MnNi2Bi (space group C2/m) was studied in r2SCAN+rVV10, where its E_form equals -0.1 eV per atom.
Within HSE06 hybrid DFT, Ti3BO (space group Cmcm) is found to have a bulk modulus K at the HSE06 level of 216 GPa, a modulus of rigidity from HSE06 of 137 GPa and a modulus of elasticity (HSE06) of 339 GPa.
Within r2SCAN meta-GGA, SrCaMnGeO6 (space group Pc) is found to have a ρ of 5.44 g/cm^3, a ΔE vs. competing phases of 69 meV/atom and a cohesive energy (E_coh) of 5.30 eV per atom.
Within r2SCAN+rVV10, gamma-P3N5 (space group Imm2) (no spin) is found to have a calculated direct band gap of 3.87 eV.
CsTaTe3 (space group P63mc) was studied in HSEsol, where its magnetization M equals 0.0 μB per atom.
Ag4Hg3Sn2Se9 (space group P1) was studied in r2SCAN+rVV10, where its shear modulus μ equals 10 GPa and its Young's modulus E equals 27 GPa.
Cd2AlAsS2 (space group Pmn21) was studied in r2SCAN+rVV10, where its E_form equals -0.7 eV per atom.
Within r2SCAN+rVV10, InGeSb (space group C2/m) is found to have a magnetization M of 0.0 μB per atom.
Within r2SCAN meta-GGA, double perovskite Ba2MgTeO6 is found to have a calculated band gap Eg of 2.9 eV.
TiMoFeRu3GaGe (space group P4/nmm) was studied in r2SCAN meta-GGA, where its ρ equals 9.86 g/cm^3, its ΔE vs. competing phases equals 143 meV/atom, its cohesive energy (E_coh) equals 5.42 eV per atom and its electronic density of states at the Fermi level N(EF) equals 0.23 per eV per atom.
Within derived from G0W0 from HSE06, Na15Sn4ReO18F2 (space group P-1) is found to have a G0W0 correction to the HSE06 band gap of 1.33 eV.
In2SbSe5 (space group Pm) was studied in r2SCAN+rVV10, where its ρ equals 5.63 g/cm^3, its ΔE vs. competing phases equals 26 meV/atom and its electronic density of states at the Fermi level N(EF) equals 0.06 per eV per atom.